First-principles data

With GGA-PBEsol, we obtain for A15 Nb3Ge (remark: doubtful) an average DOS within approximately ±0.4 eV of the Fermi level of 1.009 states/eV per atom.
With GGA-PBE, we obtain for the Fe1 Ni1(100) surface (#12) (8.3 Å film) a mean nearest-neighbour (NN) spacing of 2.470 Å, a z_max − z_min of the slab's atomic positions of 6.111 Å and a minimum nearest-neighbour distance of 2.463 Å.
With r2SCAN+D3(BJ), we obtain for Nb1 S3 Se4 Te1 W3 (#8) an average DOS within approximately ±0.4 eV of the Fermi level of 0.312 states/eV per atom and a mixing energy relative to W4S3Se4Te and Nb4S3Se4Te in the Cm structure of 1.784 meV atom⁻¹.
Calculations on Nb3AlC2 (P63/mmc) with GGA-PBE yield a unit-cell edge length a of 3.123 Å and a lattice parameter c of 19.19 Å.
Calculations on Al1 As2 In2 P1 (#8) with PBE+D3(BJ) (remark: doubtful: it includes the strain energy of another functional's geometry) yield an enthalpy of formation of -0.28 eV atom⁻¹.
Calculations on a neutral Sn antisite on the Te site (Sn(Te)) in Sn1 Te2 (#141) (24-atom cell, Te-rich) with DFT-LDA yield a defect formation enthalpy ΔHf of 0.25 eV.
With SCAN, we obtain for YHf (C2/m) a calculated electronic band gap of 0.00 eV.
Calculations on a neutral B monovacancy (V(B)) in B4 Hf1 Ti1 (#191) (24-atom cell) with optB86b-vdW yield an average DOS within approximately ±0.4 eV of the Fermi level of 0.256 states/eV per atom.
Calculations on a Se-for-Sb substitution (Se(Sb)) in As1 Ga1 In1 Sb1 (#156) (1 in 9) with GGA-PBE yield a unit-cell edge length a of 4.382 Å, a lattice parameter c of 7.141 Å, a ⟨d⟩ from the doped site to its 4 NNs of 2.713 Å and a volume change per atom of -0.230 %.
With PBE+D3(BJ), we obtain for Mo1 S4 V1 (#164) a unit-cell edge length a of 3.144 Å and a lattice parameter c of 23.65 Å.
With GGA-PBEsol, we obtain for the (11-20) surface of HfTi2 (P-6m2) (4.7 Å film) a mean nearest-neighbour (NN) spacing of 2.713 Å, a z_max − z_min of the slab's atomic positions of 2.770 Å and a minimum nearest-neighbour distance of 2.694 Å.
Calculations on a Cd-for-In substitution (Cd(In)) in Al1 As3 Ga1 In1 (#25) (1 in 4) with GGA-PBEsol (remark: doubtful) yield a total spin moment per cell of 0.112 μ_B and a maximum local spin moment of 0.023 μ_B.
Calculations on the Re1 Ru3(0001) surface (#194) (8.7 Å film) with RPBE yield an E_vac − EF of 4.48 eV.
Calculations on Ge1 Ni1 Pd1 (#38) with GGA-PBE yield a unit-cell edge length a of 3.455 Å, a lattice parameter b of 11.09 Å, a lattice parameter c of 6.541 Å, a crystal density of 9.455 g/cm3, a mean nearest-neighbour (NN) spacing of 2.422 Å and a minimum nearest-neighbour distance of 2.367 Å. When Ge1 Ni1 Pd1 (PbFCl type, P4/nmm) is measured, the density is 9.74 g/cm³ (X-ray density, X-ray diffraction).
Calculations on the Hf1 Si1(10-10) surface (#194) (9.6 Å film) with PW91 yield an E_vac − EF of 4.30 eV.
Calculations on an atomically thin sheet of 4Hc-TaSe2 (4 layers) with rev-vdW-DF2 yield a calculated electronic band gap of 0.00 eV. In experiments on bulk TaSe2 (2H, P63/mmc), the band gap is 0 eV (a metal, no gap).